compound	space group	case	method	remark	result	experiment
rhombohedral OsTlO3 (11-20) surface	R-3, #148	10.7 Å film	HSE12s+SOC	-	theoretical smallest direct gap 0.217 eV	-
monoclinic Nb6CP2	C2/m, #12	substitutional Ta on the Nb site (Ta_Nb) (14-fold site), 1 in 18	rMS-RPBEl	-	density of states within about 0.4 eV of the Fermi level 0.441 states/eV per atom	-
orthorhombic MgSc2In	Cmcm, #63	substitutional Pb on the In site (Pb_In), 1 in 12	DFT-PBEsol	-	density of states within about 0.4 eV of the Fermi level 0.799 states/eV per atom	-
Hf3FeCo8	R3m	neutral Hf vacancy (next to 12 Co, 1 Fe and 3 Hf), 36-atom cell	DFT-PBEsol	-	density of states within about 0.4 eV of the Fermi level 1.257 states/eV per atom; spin polarisation near the Fermi level -44.84 %; net spin moment of the cell 31.43 μB; largest spin moment on one atom 2.914 μB	-
orthorhombic CaNi2O5 (100) surface	Pmmn, #59	7.2 Å film	r²SCAN+rVV10	-	largest spin moment on one atom 0.696 μB	-
hexagonal HfPdNiAl	P-6m2, #187	-	DFT-PBEsol	-	energy of formation -0.7 eV per atom	-
tetragonal TiAu3Zn2	P4/mmm, #123	substitutional Mg on the Zn site (Mg_Zn), 1 in 8	r²SCAN+D3(BJ)-ATM	-	substitution energy -0.7 eV	-
21R-SiC	R3m, #160	substitutional Sn on the Si site (Sn_Si) (site 1 of 7), 14.3% Sn	RS-DDH	-	theoretical widest gap near the Fermi level 1.663 eV; theoretical gap between filled and empty levels 1.663 eV	undoped SiC (21R, R3m): band gap 2.86 eV (exciton energy gap, at 4.2 or 6 K)
Ti2Ag3Al3	Pmmm	-	DFT-r2SCAN	-	volume 16 Å³ per atom	-
CaY3	P63/mmc	(10-10) surface, 12.6 Å film	DFT-PBEsol	-	density of states within about 0.2 eV of the Fermi level 1.979 states/eV per atom	-
cubic TiCr2	Fd-3m, #227	substitutional As on the Cr site (As_Cr), 1 in 16	DFT-HSE06	doubtful: the average over energy may be far from the value at the Fermi level itself, and can even change the other way	density of states within about 0.4 eV of the Fermi level 0.486 states/eV per atom	-
SrNb7O9	P4/mmm	neutral Nb vacancy (site 1 of 3), 34-atom cell	PBEsol+DMFT	-	largest lasting moment of a d shell in the paramagnet 0.067 μB; largest instantaneous moment of a d shell 1.561 μB	-
Ra2ZrO4	I4/mmm	(100) surface, 10.5 Å film	DFT-HSE06	-	mean distance to the nearest neighbour 2.280 Å; distance between the film's outermost nuclei 8.486 Å; shortest distance between two atoms 1.991 Å	-
RuRh3	-	(100) thin film, about 8 Å thick, with Fe for the outermost Ru	DFT-r2SCAN	-	net moment 0.5 μB per atom	-
trigonal La2SbBr2	P-3m1, #164	-	r²SCAN+D3(BJ)	-	lattice constant a 4.479 Å; lattice constant c 10.00 Å; density 5.346 g/cm³; mean distance to the nearest neighbour 3.121 Å; mean distance from Sb to its 6 nearest neighbours 3.168 Å	-
rhombohedral Zn8AgSe9	R3m, #160	far pair	DFT (LDA)	doubtful: it includes the strain energy of another functional's geometry	interaction energy of the pair (negative for attraction) -0.104 eV	-
HfNi2As2	P-3m1	-	DFT-HSE06	-	theoretical band gap 0.0 eV	-
Ir4Sb4SeS3	R3	-	DFT-HSE06	-	theoretical band gap 2.1 eV	-
orthorhombic ordered PbS0.75Se0.25	Fmm2, #42	neutral Pb interstitial (Pb_i), 32-atom cell, from the pure elements	DFT-PBEsol	-	defect formation energy 2.6 eV	-
tetragonal ordered Mg0.25Cd0.25Zn0.5O	I-4m2, #119	-	DFT-HSE06	-	energy of formation -1.6 eV per atom	-
orthorhombic Y2FeNiGe4 (010) surface	Amm2, #38	8.2 Å film	DFT-PBEsol	doubtful: the cells may differ in a second way, such as a distortion that only some of them made, so their differences needn't come from the stated change	work function 3.9 eV	-
orthorhombic NaPrS2	Fddd, #70	-	DFT-PBEsol	-	net moment 0.5 μB per atom	-
monoclinic Sc5TiAs6	C2/m, #12	-	DFT-r2SCAN	-	shortest distance between two atoms 2.645 Å	-
orthorhombic ordered GaP0.75As0.125Sb0.125	Amm2, #38	-	DFT-r2SCAN	-	lattice constant a 7.867 Å; lattice constant b 7.872 Å; lattice constant c 11.13 Å	-